Computed values

LaAlHfO5 in C2/c by GGA-PBE → net spin moment 0.00 μB/atom
Ge2SiO6 in C2/m by r²SCAN+rVV10 → K0 96 GPa
Mn5O8 in C2/m, transition: Néel by r²SCAN+U fit to orders → Weiss constant from a fit to ordered spin states 98 K, spin-wave bandwidth (total-energy mapping method) 45 meV, magnon velocity from energy mapping 1.9 km s⁻¹
LuBe2Si2 in I4/mmm by r²SCAN → average volume per atom 14.2 Å^3/atom
CaTaSiO5 in C2/c by r²SCAN → formation energy -3.06 eV per atom
NaCuS in P4/nmm by GGA-PBE → calculated bandgap energy 0.31 eV
KBa2Hf2SbO9 in P-3m1 by DD-r²SCANH with spin-orbit coupling → calculated bandgap energy 6.67 eV
BiSn2Se2I3 in Cmc21 by DD-RSH-CAM with spin-orbit coupling → calculated DD-RSH-CAM minimum direct gap minus fundamental gap 0.07 eV